Within DFT-PBEsol, cobalt metal (Co) (space group P63/mmc, hexagonal) (under a constant hydrostatic tension of 2 GPa, in tension along [0001], other stresses relaxed, stress and strain counted from the hydrostatic state) (remark: not checked against measurements; in PBEsol an instability sets in before the peak) is found to have an ideal tensile strength (first peak of the true stress) of 38.9 GPa and an engineering tensile strain at the peak stress of 25 %.
Within DFT-r2SCAN, platinum dialuminide (PtAl2) (space group Fm-3m, cubic) (fluorite-type structure, under a constant hydrostatic pressure of 8 GPa, in tension along [111], other stresses relaxed, stress and strain counted from the hydrostatic state) (remark: not checked against measurements; in r2SCAN an instability sets in before the peak) is found to have an ideal tensile strength (first peak of the true stress) of 24.7 GPa and an engineering tensile strain at the peak stress of 32.5 %.
Within DFT-PBEsol, an ordered alloy with Pt on 1 of 16 Ru sites in Ru (space group P63/mmc) (neutral Ru15Pt cell of symmetry P-6m2, in tension along [0001], other stresses relaxed) (remark: not checked against measurements; earlier instabilities weren't tested; the pure host has one before its peak) is found to have an ideal tensile strength (first peak of the true stress) of 41.1 GPa, an engineering tensile strain at the peak stress of 12.5 % and a change in the ideal tensile strength from the pure host's of -13.8 %.
Ordered La-for-W substitution (1 per 16 W sites) in wolfram (W) (space group Im-3m, cubic) (neutral W15La cell of symmetry Pm-3m, in tension along [100], other stresses relaxed) was studied in DFT-PBEsol (remark: not checked against measurements; earlier instabilities weren't tested), where its ideal tensile strength (first peak of the true stress) equals 24.3 GPa, its engineering tensile strain at the peak stress equals 10.9 % and its change in the ideal tensile strength from the pure host's equals -18.7 %.
GaSb (space group F-43m) (in tension along [221], other stresses relaxed) was studied in HSE06 on r²SCAN geometries (remark: the same calculation in r2SCAN missed its lab check; a rough estimate, from a coarse k-mesh), where its ideal tensile strength (estimated at r2SCAN's peak strain) equals 9.91 GPa.
hafnium(III) nitride (HfN) (space group Fm-3m, cubic) (in tension along [111], other stresses relaxed) was studied in RPBE (remark: the same calculation in r2SCAN missed its lab check; in r2SCAN an instability sets in before the peak), where its ideal tensile strength (first peak of the true stress) equals 86.1 GPa.